Simulation summary

[r²SCAN+rVV10] chlorine-modified amorphous HfO2 in which 5.0 out of 6.7 OH per nm² have been substituted by Cl, 1.20 nm² surface cell (remark: a rebuilt layer, which a real surface needn't reach; from a provisional projection; one patch of a glass that a learned potential made): average Cl–Hf ICOHP of added Cl bonded to 2 Hf = -3.29 eV, ICOBI_avg (Cl–Hf) for added Cl with 2 Cl–Hf bonds = 0.49